Computed values

At the DFT (LDA) level, antipolar orthorhombic (Pbca) Hf0.5Zr0.5O2 with Dy on 6.25% of the cation sites and compensating vacancies on 1.56% of the O sites (stress-free, one quasi-random Hf15Zr15Dy2O63 cell) (remark: not checked against measurements) shows a shortest lattice parameter of the pseudocubic cell of 4.985 angstrom, a middle pseudocubic lattice parameter of 5.044 angstrom and a length of the longest pseudocubic cell edge of 5.206 angstrom.
According to DFT (LDA), tetragonal (P42/nmc) ZrO2 with Sc on 12.5% of the cation sites and compensating vacancies on 3.12% of the O sites (stress-free, one quasi-random Zr28Sc4O62 cell) (remark: not checked against measurements) has a shortest lattice parameter of the pseudocubic cell of 5.021 angstrom, a middle pseudocubic lattice parameter of 5.024 angstrom and a length of the longest pseudocubic cell edge of 5.068 angstrom.
At the r²SCAN+rVV10 level, the non-polar Pbcn phase of Hf$_{0.5}$Zr$_{0.5}$O$_2$ with 3.12% of the cations replaced by Sc and 3.12% by Ta (stress-free, one quasi-random Hf15Zr15ScTaO64 cell) (remark: not checked against measurements) shows a shortest lattice parameter of the pseudocubic cell of 4.941 angstrom, a middle pseudocubic lattice parameter of 5.200 angstrom and a length of the longest pseudocubic cell edge of 5.689 angstrom.
According to r²SCAN+rVV10, antipolar orthorhombic (Pbca) ZrO2 with Sc on 6.25% of the cation sites and compensating vacancies on 1.56% of the O sites (clamped to the polar phase's (001) plane at -2% biaxial strain, in its own lowest orientation, one quasi-random Zr30Sc2O63 cell) (remark: not checked against measurements) has a shortest lattice parameter of the pseudocubic cell of 4.959 angstrom, a middle pseudocubic lattice parameter of 5.155 angstrom and a length of the longest pseudocubic cell edge of 5.263 angstrom.
At the DFT (LDA) level, lutetium-doped HfO$_2$, monoclinic P21/c polymorph, 18.8% cation-site substitution, 4.69% of O sites vacant as compensation (stress-free, one quasi-random Hf26Lu6O61 cell) (remark: not checked against measurements) shows a shortest lattice parameter of the pseudocubic cell of 5.111 angstrom, a middle pseudocubic lattice parameter of 5.141 angstrom and a length of the longest pseudocubic cell edge of 5.252 angstrom.
According to DFT-r2SCAN, antipolar orthorhombic Pbca ZrO$_2$ with a titanium cation fraction of 18.8% (stress-free, one quasi-random Zr26Ti6O64 cell) (remark: not checked against measurements) has a shortest lattice parameter of the pseudocubic cell of 4.981 angstrom, a middle pseudocubic lattice parameter of 5.049 angstrom and a length of the longest pseudocubic cell edge of 5.215 angstrom.
At the DFT-r2SCAN level, tetragonal (P42/nmc) ZrO$_2$ with uncompensated O vacancies on 3.12% of the O sites (stress-free, Zr32O62 cell) (remark: not checked against measurements) shows a shortest lattice parameter of the pseudocubic cell of 5.087 angstrom, a middle pseudocubic lattice parameter of 5.087 angstrom and a length of the longest pseudocubic cell edge of 5.213 angstrom.
According to DFT-r2SCAN, P42/nmc-phase ZrO$_2$ whose cation sites are 6.25% In and whose O sites are 1.56% vacant, the vacancies compensating the dopant (clamped to the polar phase's (001) plane at -2% biaxial strain, in its own lowest orientation, one quasi-random Zr30In2O63 cell) (remark: not checked against measurements) has a shortest lattice parameter of the pseudocubic cell of 4.978 angstrom, a middle pseudocubic lattice parameter of 5.138 angstrom and a length of the longest pseudocubic cell edge of 5.180 angstrom.
At the DFT-PBEsol level, La,Ta co-doped antipolar orthorhombic Pbca HfO$_2$ with 12.5% La and 12.5% Ta on the cation sites (stress-free, one quasi-random Hf24La4Ta4O64 cell) (remark: not checked against measurements) shows a shortest lattice parameter of the pseudocubic cell of 5.062 angstrom, a middle pseudocubic lattice parameter of 5.114 angstrom and a length of the longest pseudocubic cell edge of 5.257 angstrom.
At the DFT (LDA) level, antipolar orthorhombic Pbca HfO$_2$ with a titanium cation fraction of 12.5% (stress-free, one quasi-random Hf28Ti4O64 cell) (remark: not checked against measurements) shows a shortest lattice parameter of the pseudocubic cell of 4.910 angstrom, a middle pseudocubic lattice parameter of 4.971 angstrom and a length of the longest pseudocubic cell edge of 5.144 angstrom.
According to DFT (LDA), La-Nb co-doped m-HfO$_2$ (P21/c), 12.5 cat% La and 12.5 cat% Nb (stress-free, one quasi-random Hf24La4Nb4O64 cell) (remark: not checked against measurements) has a shortest lattice parameter of the pseudocubic cell of 5.104 angstrom, a middle pseudocubic lattice parameter of 5.214 angstrom and a length of the longest pseudocubic cell edge of 5.233 angstrom.
At the r²SCAN+rVV10 level, P42/nmc-phase ZrO$_2$ whose cation sites are 6.25% Ni and whose O sites are 3.12% vacant, the vacancies compensating the dopant (stress-free, one quasi-random Zr30Ni2O62 cell) (remark: not checked against measurements) shows a shortest lattice parameter of the pseudocubic cell of 5.071 angstrom, a middle pseudocubic lattice parameter of 5.079 angstrom and a length of the longest pseudocubic cell edge of 5.163 angstrom.
At the r²SCAN+rVV10 level, antipolar orthorhombic (Pbca) ZrO2 with Sr on 6.25% of the cation sites and compensating vacancies on 3.12% of the O sites, with the dopants filling adjacent cation planes in turn, normal to the polar phase's c axis (stress-free, Zr30Sr2O62 cell) (remark: not checked against measurements) shows a shortest lattice parameter of the pseudocubic cell of 5.057 angstrom, a middle pseudocubic lattice parameter of 5.135 angstrom and a length of the longest pseudocubic cell edge of 5.274 angstrom.
At the DFT (LDA) level, orthorhombic ZrO$_2$ (space group Pbca, antipolar) (clamped to the polar phase's (001) plane at -1% biaxial strain, in its own lowest orientation) (remark: not checked against measurements) shows a shortest lattice parameter of the pseudocubic cell of 4.966 angstrom, a middle pseudocubic lattice parameter of 5.057 angstrom and a length of the longest pseudocubic cell edge of 5.161 angstrom.
At the r²SCAN+rVV10 level, P42/nmc-phase HfO$_2$ whose cation sites are 6.25% Sc and whose O sites are 1.56% vacant, the vacancies compensating the dopant (clamped to the polar phase's (111) plane at +3% biaxial strain, in its own lowest orientation, one quasi-random Hf30Sc2O63 cell) (remark: not checked against measurements; the tetragonal cell is distorted, and is tetragonal only on average) shows a shortest lattice parameter of the pseudocubic cell of 5.095 angstrom, a middle pseudocubic lattice parameter of 5.099 angstrom and a length of the longest pseudocubic cell edge of 5.222 angstrom.
At the DFT-r2SCAN level, titanium-doped Hf$_{0.5}$Zr$_{0.5}$O$_2$, monoclinic P21/c polymorph, 6.25% cation-site doping (clamped to the polar phase's (111) plane at +2% biaxial strain, in its own lowest orientation, one quasi-random Hf15Zr15Ti2O64 cell) (remark: not checked against measurements) shows a shortest lattice parameter of the pseudocubic cell of 4.951 angstrom, a middle pseudocubic lattice parameter of 5.127 angstrom and a length of the longest pseudocubic cell edge of 5.311 angstrom.
According to DFT (LDA), polar orthorhombic (Pca21) Hf0.5Zr0.5O2 with La on 6.25% of the cation sites and compensating vacancies on 1.56% of the O sites (clamped to the polar phase's (111) plane at -3% biaxial strain, in its own lowest orientation, one quasi-random Hf15Zr15La2O63 cell) (remark: not checked against measurements) has a shortest lattice parameter of the pseudocubic cell of 4.997 angstrom, a middle pseudocubic lattice parameter of 5.036 angstrom and a length of the longest pseudocubic cell edge of 5.157 angstrom.
According to r²SCAN+rVV10, orthorhombic antipolar ZrO$_2$ (space group No. 61, Pbca) containing neodymium on 6.25% of its cation sites and charge-balancing oxygen vacancies on 1.56% of its O sites (stress-free, one quasi-random Zr30Nd2O63 cell) (remark: not checked against measurements) has a shortest lattice parameter of the pseudocubic cell of 5.057 angstrom, a middle pseudocubic lattice parameter of 5.122 angstrom and a length of the longest pseudocubic cell edge of 5.283 angstrom.
According to DFT (LDA), antimony-doped Hf$_{0.5}$Zr$_{0.5}$O$_2$, monoclinic P21/c polymorph, 18.8% cation-site substitution, 4.69% of O sites vacant as compensation (stress-free, one quasi-random Hf13Zr13Sb6O61 cell) (remark: not checked against measurements) has a shortest lattice parameter of the pseudocubic cell of 5.137 angstrom, a middle pseudocubic lattice parameter of 5.148 angstrom and a length of the longest pseudocubic cell edge of 5.333 angstrom.
According to DFT (LDA), orthorhombic antipolar HfO$_2$ (space group No. 61, Pbca) containing yttrium on 12.5% of its cation sites and charge-balancing oxygen vacancies on 3.12% of its O sites (stress-free, one quasi-random Hf28Y4O62 cell) has a shortest lattice parameter of the pseudocubic cell of 4.998 angstrom, a middle pseudocubic lattice parameter of 5.061 angstrom and a length of the longest pseudocubic cell edge of 5.194 angstrom.
At the DFT (LDA) level, monoclinic (P21/c) ZrO2 with uncompensated vacancies on 3.12% of the O sites (clamped to the polar phase's (001) plane at -2% biaxial strain, in its own lowest orientation, Zr32O62 cell) (remark: not checked against measurements) shows a shortest lattice parameter of the pseudocubic cell of 4.917 angstrom, a middle pseudocubic lattice parameter of 5.108 angstrom and a length of the longest pseudocubic cell edge of 5.305 angstrom.
At the DFT-PBEsol level, Pca2₁ Hf$_{0.5}$Zr$_{0.5}$O$_2$ with 3.12% Mg on cation sites, compensated by vacancies on 1.56% of O sites (clamped to the polar phase's (001) plane at -3% biaxial strain, in its own lowest orientation, one quasi-random Zr16Hf15MgO63 cell) (remark: not checked against measurements) shows a shortest lattice parameter of the pseudocubic cell of 4.882 angstrom, a middle pseudocubic lattice parameter of 5.077 angstrom and a length of the longest pseudocubic cell edge of 5.295 angstrom.
At the DFT-r2SCAN level, nitrogen-doped ZrO$_2$, monoclinic P21/c polymorph, 3.12% anion-site substitution, 1.56% of O sites vacant as compensation (clamped to the polar phase's (111) plane at +2% biaxial strain, in its own lowest orientation, Zr32O61N2 cell) (remark: not checked against measurements) shows a shortest lattice parameter of the pseudocubic cell of 4.996 angstrom, a middle pseudocubic lattice parameter of 5.164 angstrom and a length of the longest pseudocubic cell edge of 5.348 angstrom.
According to DFT (LDA), antipolar orthorhombic (Pbca) Hf0.5Zr0.5O2 with Al on 6.25% of the cation sites, Ge on 3.12% of the cation sites and compensating vacancies on 1.56% of the O sites (stress-free, one quasi-random Zr15Hf14Al2GeO63 cell) (remark: not checked against measurements) has a shortest lattice parameter of the pseudocubic cell of 4.951 angstrom, a middle pseudocubic lattice parameter of 4.981 angstrom and a length of the longest pseudocubic cell edge of 5.158 angstrom.
According to r²SCAN+rVV10, P42/nmc-phase HfO$_2$ whose cation sites are 6.25% La and whose O sites are 1.56% vacant, the vacancies compensating the dopant (clamped to the polar phase's (111) plane at -1% biaxial strain, in its own lowest orientation, one quasi-random Hf30La2O63 cell) (remark: not checked against measurements; the tetragonal cell is distorted, and is tetragonal only on average) has a shortest lattice parameter of the pseudocubic cell of 5.100 angstrom, a middle pseudocubic lattice parameter of 5.111 angstrom and a length of the longest pseudocubic cell edge of 5.149 angstrom.
According to DFT-PBEsol, orthorhombic antipolar HfO$_2$ (space group No. 61, Pbca) containing dysprosium on 6.25% of its cation sites and charge-balancing oxygen vacancies on 1.56% of its O sites (stress-free, one quasi-random Hf30Dy2O63 cell) (remark: not checked against measurements) has a shortest lattice parameter of the pseudocubic cell of 5.024 angstrom, a middle pseudocubic lattice parameter of 5.068 angstrom and a length of the longest pseudocubic cell edge of 5.233 angstrom.
At the DFT-PBEsol level, HfO$_2$ in the monoclinic P21/c phase, Al substituting on 6.25% of cation sites and F on 3.12% of anion sites (stress-free, one quasi-random Hf30Al2O62F2 cell) (remark: not checked against measurements) shows a shortest lattice parameter of the pseudocubic cell of 5.087 angstrom, a middle pseudocubic lattice parameter of 5.134 angstrom and a length of the longest pseudocubic cell edge of 5.284 angstrom.
According to DFT (LDA), HfO$_2$ in the tetragonal P42/nmc structure with Sc replacing 12.5% of the cations and F replacing 6.25% of the anions (stress-free, one quasi-random Hf28Sc4O60F4 cell) (remark: not checked against measurements; the tetragonal cell is distorted, and is tetragonal only on average) has a shortest lattice parameter of the pseudocubic cell of 5.002 angstrom, a middle pseudocubic lattice parameter of 5.032 angstrom and a length of the longest pseudocubic cell edge of 5.111 angstrom.
According to DFT-HSE06, P42/nmc ZrO$_2$ containing 3.12 cation% La, 3.12 cation% Al and compensating vacancies on 1.56% of O sites (stress-free, one quasi-random Zr30LaAlO63 cell) (remark: not checked against measurements; the tetragonal cell is distorted, and is tetragonal only on average) has a shortest lattice parameter of the pseudocubic cell of 5.090 angstrom, a middle pseudocubic lattice parameter of 5.101 angstrom and a length of the longest pseudocubic cell edge of 5.216 angstrom.
At the DFT-PBEsol level, Ga-Ta co-doped m-Hf$_{0.5}$Zr$_{0.5}$O$_2$ (P21/c), 6.25 cat% Ga and 6.25 cat% Ta (stress-free, one quasi-random Hf14Zr14Ga2Ta2O64 cell) (remark: not checked against measurements) shows a shortest lattice parameter of the pseudocubic cell of 5.092 angstrom, a middle pseudocubic lattice parameter of 5.154 angstrom and a length of the longest pseudocubic cell edge of 5.286 angstrom.
At the DFT-r2SCAN level, antipolar orthorhombic (Pbca) Hf0.5Zr0.5O2 with Sn on 37.5% of the cation sites (stress-free, one quasi-random Sn12Hf10Zr10O64 cell) (remark: not checked against measurements) shows a shortest lattice parameter of the pseudocubic cell of 5.018 angstrom, a middle pseudocubic lattice parameter of 5.076 angstrom and a length of the longest pseudocubic cell edge of 5.225 angstrom.
According to DFT-r2SCAN, HfO$_2$ in the orthorhombic Pbcn structure with 3.12% Ca on the cation sublattice and 1.56% charge-compensating vacancies on the O sublattice (clamped to the polar phase's (111) plane at +3% biaxial strain, in its own lowest orientation, one quasi-random Hf31CaO63 cell) (remark: not checked against measurements) has a shortest lattice parameter of the pseudocubic cell of 5.037 angstrom, a middle pseudocubic lattice parameter of 5.220 angstrom and a length of the longest pseudocubic cell edge of 5.573 angstrom.